HSE06 hybrid DFT predicts that CaPrCdSbO6 in Pc (remark: 4f levels left out) has a calculated direct band gap of 4.03 eV and a calculated E$_g$ (with SOC) of 4.02 eV.
HSE06 hybrid DFT predicts that orthorhombic CsAl$_2$I$_7$ in Pnma has a calculated direct band gap of 3.83 eV and a calculated E$_g$ (with SOC) of 3.56 eV.
HSE06 hybrid DFT gives orthorhombic CaCd$_2$Cl$_6$ in Pnnm a calculated direct band gap of 4.84 eV and a calculated E$_g$ (with SOC) of 4.71 eV.
r2SCAN meta-GGA gives monoclinic ScRh$_3$O$_6$ in Pc a calculated direct band gap of 1.05 eV.
r2SCAN meta-GGA gives monoclinic SrGaS$_3$ in C2 a calculated direct band gap of 1.78 eV.
HSE06 hybrid DFT gives triclinic Cs$_2$NaOsO$_6$ in P1 a calculated direct band gap of 2.89 eV.
HSE06 hybrid DFT predicts that rhombohedral Ac$_4$Ni$_3$Pt$_2$Hf$_5$Ge$_4$As$_2$F$_{10}$ in R3m has a calculated direct band gap of 1.24 eV, a theoretical density of 9.70 g cm⁻³ and an energy relative to competing phases of 22 meV atom⁻¹.
HSE06 hybrid DFT gives rhombohedral BiZn$_2$Mn$_2$AlTe$_4$ in R3m a calculated direct band gap of 1.40 eV.